DFT results

Q: What does RPBE ΔSCF on r2SCAN+rVV10 geometries give for a surface Ir atom (bonded to 9 Ir, and to C of the adsorbate; 1.1 Å below the adsorbate-free surface's top heavy atom) beside the adsorbed product of the step Ru(EtCp)2 → C14H17Ru* + H* (Ru(EtCp)2 dissociates at a C-H bond of an ethyl's CH3) on O-covered Ir(111) (0.25 ML, fcc sites, 2×2) (adsorption density 0.98 nm⁻²) (remark: its lab check passed, but had no case like this; the product may have lower forms)?
A: The core-level Ir 4f7/2 binding energy (from the Fermi level, calibrated to one measured line) is 60.36 eV and the core-level Ir 4f7/2 binding-energy shift (relative to the substrate's own line) is -0.45 eV.